r2SCAN+rVV10 run on Si(100)-(2×1), with one H on each dimer atom, etch step (*Si)2(*SiH)SiH + HCl(g) → (*Si)(*SiH)SiHCl + *SiH (HCl breaking the Si-Si back bond; biaxially strained by +2%), 1.23 nm² cell finished: product Si-Cl bond length (new bond) = 2.08 Å, product Si-H bond length (new bond) = 1.48 Å